[HISS] Fe3Ir, thin (100)-oriented layer, thickness ≈ 8 Å, indexed as {0001} in the underlying hexagonal cell, Mn substituted for the outermost Fe: density of states within about 0.2 eV of the Fermi level = 0.280 states/eV per atom, spin polarisation near the Fermi level = -25.80 %, largest spin moment on one atom = 4.148 μB
[DFT-PBEsol] V2AlN(11-20) [No. 166], film thickness 5.7 Å: density of states within about 0.2 eV of the Fermi level = 0.852 states/eV per atom
[DFT-PBEsol] HfTa2Ge2 [P4/mbm], (100) surface, 6.9 Å film: density of states within about 0.2 eV of the Fermi level = 0.890 states/eV per atom
[hybrid DFT (HSE06)] MnNiSn [P63/mmc], (10-10) surface, 11.2 Å film: density of states within about 0.2 eV of the Fermi level = 0.273 states/eV per atom, spin polarisation near the Fermi level = -17.74 %, largest spin moment on one atom = 4.346 μB
[DFT-PBEsol] Co6Al5Ge(010) [No. 65], film thickness 6.0 Å: density of states within about 0.2 eV of the Fermi level = 0.772 states/eV per atom, largest spin moment on one atom = 0.000 μB
[DFT (LDA)] Ti5Te [No. 65]: density of states within about 0.2 eV of the Fermi level = 1.358 states/eV per atom
[DFT-PBEsol] Sc5GeS5 [C2/m], (010) surface, 7.8 Å film: density of states within about 0.2 eV of the Fermi level = 0.308 states/eV per atom
[hybrid DFT (HSE06)] Nb4Mo [No. 87]: density of states within about 0.2 eV of the Fermi level = 0.970 states/eV per atom
[vdW-DF2] V2CuGa [No. 11]: density of states within about 0.2 eV of the Fermi level = 0.655 states/eV per atom
[DFT (r2SCAN)] RhAuSn2(11-20) [No. 164], film thickness 10.4 Å: density of states within about 0.2 eV of the Fermi level = 0.458 states/eV per atom
[DFT (r2SCAN)] Sc4TiIn5 [No. 123] (remark: doubtful): density of states within about 0.2 eV of the Fermi level = 0.558 states/eV per atom, spin polarisation near the Fermi level = 27.19 %
[DFT (r2SCAN)] Ta5Mo2 [R-3m]: density of states within about 0.2 eV of the Fermi level = 0.934 states/eV per atom
[DFT (r2SCAN)] Ba5Sr4(100) [No. 139], film thickness 7.2 Å: density of states within about 0.2 eV of the Fermi level = 1.576 states/eV per atom
[DFT (r2SCAN)] PrCu2Ge2 [No. 139]: density of states within about 0.2 eV of the Fermi level = 0.453 states/eV per atom, spin polarisation near the Fermi level = 33.05 %, largest spin moment on one atom = 1.999 μB [experimental value: ordered moment = 2.53 μB (for Pr)]
[DFT-PBEsol] LuPtSn [P-62m], (10-10) surface, 6.4 Å film: density of states within about 0.2 eV of the Fermi level = 0.661 states/eV per atom
[DFT (LDA)] MgScNiCu [No. 216]: density of states within about 0.2 eV of the Fermi level = 0.706 states/eV per atom, mean Fermi velocity = 5.170 10⁵ m/s
[DFT-PBEsol] RuIr4 [No. 166]: density of states within about 0.2 eV of the Fermi level = 0.893 states/eV per atom, shear modulus (Hill average) = 244.4 GPa, Young's modulus (Hill average) = 604.0 GPa, elastic constant C11 = 738.6 GPa, elastic constant C12 = 220.7 GPa, elastic constant C13 = 188.2 GPa
[DFT (r2SCAN)] Ni5Si, thin (010)-oriented layer, thickness of about 11 Å, with substitution of the outermost Ni by Co: density of states within about 0.2 eV of the Fermi level = 0.751 states/eV per atom, spin polarisation near the Fermi level = -50.69 %, largest spin moment on one atom = 1.852 μB
[hybrid DFT (HSE06)] CrIr3(111) [No. 221], film thickness 6.5 Å: density of states within about 0.2 eV of the Fermi level = 0.608 states/eV per atom, largest spin moment on one atom = 3.340 μB
[v2-sregTM] Ta2Nb [No. 164]: density of states within about 0.2 eV of the Fermi level = 1.284 states/eV per atom, mean Fermi velocity = 3.865 10⁵ m/s
[HSEsol] Ni8Ga2Sb [C2/m], (001) surface, 5.5 Å film: density of states within about 0.2 eV of the Fermi level = 0.651 states/eV per atom
[DFT-PBEsol] Cr5Ir(110) [No. 123], film thickness 6.0 Å (remark: doubtful): density of states within about 0.2 eV of the Fermi level = 1.207 states/eV per atom, spin polarisation near the Fermi level = 17.64 %, largest spin moment on one atom = 1.568 μB
[DFT-PBEsol] Sc3AsSe2(010) [No. 12], film thickness 11.5 Å: density of states within about 0.2 eV of the Fermi level = 0.631 states/eV per atom
[DFT-PBEsol] HfCo4As2 [P42/mnm], (100) surface, 7.0 Å film: density of states within about 0.2 eV of the Fermi level = 1.197 states/eV per atom, spin polarisation near the Fermi level = -36.10 %, largest spin moment on one atom = 1.659 μB
[optB86b-vdW] Ir2Co2NiAl5(110) [No. 10], film thickness 10.6 Å: density of states within about 0.2 eV of the Fermi level = 0.549 states/eV per atom
[DFT (r2SCAN)] TiPdAu [No. 107]: density of states within about 0.2 eV of the Fermi level = 0.467 states/eV per atom, mean Fermi velocity = 4.014 10⁵ m/s
[HISS] Y6AsSb5(010) [No. 12], film thickness 19.3 Å: density of states within about 0.2 eV of the Fermi level = 0.127 states/eV per atom
[DFT (LDA)] TaRhCoZn(100) [No. 119], film thickness 6.0 Å: density of states within about 0.2 eV of the Fermi level = 0.939 states/eV per atom
[hybrid DFT (HSE06)] Ca3Mg3In2 [No. 189]: density of states within about 0.2 eV of the Fermi level = 0.404 states/eV per atom
[DFT-PBEsol] Mg2Ag3In [P-3m1], (10-10) surface, 12.2 Å film: density of states within about 0.2 eV of the Fermi level = 0.303 states/eV per atom
[DFT (r2SCAN)] LaNi4Zn2 [I4/mmm], (101) surface, 11.7 Å film: density of states within about 0.2 eV of the Fermi level = 0.635 states/eV per atom
[hybrid DFT (HSE06)] Ta2Al [I4/mcm]: density of states within about 0.2 eV of the Fermi level = 0.457 states/eV per atom